First-principles data

DFT (r2SCAN) predicts that SnTa2MoSe3S3 (P63) has a bulk modulus B_0 of 50 GPa.
DFT (r2SCAN) gives tetragonal RhCoFe₂ (P4/mmm, No. 123) a bulk modulus B_0 of 199 GPa.
DFT (r2SCAN) gives rhombohedral Al₁₂Sc₇Y₉La₃SbO₄₈ (R3, No. 146) a bulk modulus B_0 of 164 GPa.
DFT (PBEsol) gives tetragonal InNb₂Zr₂ (P4/nmm, No. 129) a bulk modulus B_0 of 125 GPa.
DFT (r2SCAN) predicts that Be3Zr2O7 (P-421m) has a bulk modulus B_0 of 200 GPa.
DFT (r2SCAN) predicts that orthorhombic Au₃K₂ (Immm, No. 71) has a bulk modulus B_0 of 40 GPa.
r2SCAN+rVV10 predicts that cubic Al₇Sb₉ (F4̄3m, No. 216) has a bulk modulus B_0 of 47 GPa.
DFT (r2SCAN) gives hexagonal TaTi₃S₄ (P6̄m2, No. 187) a bulk modulus B_0 of 163 GPa.
r2SCAN+rVV10 gives trigonal SnZrSi₂Se₆ (P3̄1c, No. 163) a bulk modulus B_0 of 29 GPa.
DFT (r2SCAN) predicts that ScAl3O6 (C2/m) has a bulk modulus B_0 of 103 GPa.
r2SCAN+rVV10 gives ScZrSbTe (Pmma) a bulk modulus B_0 of 83 GPa.
r2SCAN+rVV10 predicts that DyInI3Br (P21/c) has a bulk modulus B_0 of 13 GPa.
DFT (r2SCAN) gives orthorhombic MgAl₂S₄ (magnesium thioaluminate) (Imma, No. 74) a bulk modulus B_0 of 38 GPa.
DFT (r2SCAN) gives Sc2MoB5 (Cmcm) a bulk modulus B_0 of 228 GPa.
DFT (r2SCAN) predicts that tetragonal WTiCu₄Li₂Te₈ (I4̄m2, No. 119) has a bulk modulus B_0 of 20 GPa.
DFT (r2SCAN) gives cubic Li₁₆O₇ (Fm3̄m, No. 225) a bulk modulus B_0 of 72 GPa.
r2SCAN+U predicts that pseudobrookite iron(III) titanate has a bulk modulus B_0 of 189 GPa.
DFT (r2SCAN) predicts that Sc2GaAl5 (I4/mmm) has a bulk modulus B_0 of 94 GPa.
DFT (r2SCAN) gives hexagonal Sc₃SiN₂ (P6₃/mmc, No. 194) a bulk modulus B_0 of 153 GPa.
r2SCAN+U predicts that AlCrV2O8 (C2/m) has a bulk modulus B_0 of 115 GPa.
DFT (r2SCAN) gives orthorhombic Al₅RuMo₃B₃ (Cmcm, No. 63) a bulk modulus B_0 of 212 GPa.
r2SCAN+rVV10 gives AuAt (F-43m) a bulk modulus B_0 of 42 GPa.
r2SCAN+rVV10 predicts that rhombohedral In₂SeS (R3m, No. 160) has a bulk modulus B_0 of 30 GPa.
r2SCAN+U predicts that CrMo8O27 (Ama2) has a bulk modulus B_0 of 41 GPa.